amorphous SiO2 with 4.1 OH per nm², C atom (in C8H25N4Sn; bonded to 3 H and N; one of 8 alike) of reacted Sn(NMe2)4 (turned into C8H25N4Sn (with H from the slab, on O)), coverage 0.69 per nm² by PBEsol ΔSCF on r2SCAN+rVV10 geometries (remark: not checked against measurements; one small patch, and a learned potential made the glass; the surface is metastable, as it has a lower form; other products may be lower) => C 1s core-level shift relative to C bonded to 3 H and N in gas-phase Sn(NMe2)4 0.23 eV
Ru(0001) surface with a monolayer of hydrogen adsorbed at fcc hollow sites, C atom (in C6H16N, which has no bond to the surface; bonded to 2 H, N and C; one of 3 alike) of reacted NEt3 (turned into C6H16N (with H from the slab, with no bond to the surface)), coverage 0.99 per nm² by RPBE ΔSCF on r2SCAN+rVV10 geometries (remark: not checked against measurements; other products may be lower; the hole is probably overscreened in this small cell; a charge-transfer final state, so the main line may lie higher) => core-level C 1s binding-energy shift (relative to C bonded to 2 H, N and C in gaseous NEt3, after adding the adsorbate-free surface's work function) 1.52 eV